Calculated properties

| Formula | Symmetry | Method | Bulk modulus B [GPa] |
|---|---|---|---|
| Na₂LiAu₃C₆ | R32 | PBEsol | 39 |